Computed values

r²SCAN+D4 run on CaAl2Te4 in P4/nbm, +1% biaxial strain in the (001) plane, other dimensions held finished: average ε∞ = 6.828, static refractive index n(0) averaged over directions = 2.613